{"formula": "oxygen solute at the Σ3[1-10](112) symmetrical tilt grain boundary in body-centered cubic tungsten", "case": "1 solute atom per 0.74 nm²", "xc": "RPBE", "remark": "the same calculation in r2SCAN missed its lab check", "segregation energy from an interstitial site in bulk W (negative if bound) (most stable site) [eV]": -1.53}